## hydroxylated monoclinic HfO2(001), with 7.6 bridging OH per nm², reaction O-H* + WF6 → O-WF5* + HF (first ligand exchange), computational cell spanning 1.06 nm^2
rev-vdW-DF2//r²SCAN+rVV10 results
remark: not checked against measurements
reactant adsorption energy (negative if bound): -1.17 eV
net energy change from isolated reactants to isolated products at the most favorable site examined: -1.03 eV

## a free-standing (-111) film of 5 cation layers cut from monoclinic (P21/c) ZrO2, with 4 H2O taken up on each face per 44 Å² cell
PBEsol on r²SCAN+rVV10 geometries results
remark: not checked against measurements; some molecules are loosely bound and turn easily; sensitive to the arrangement of H
abs(E_vac(top face) − E_vac(bottom face)): 0.00 eV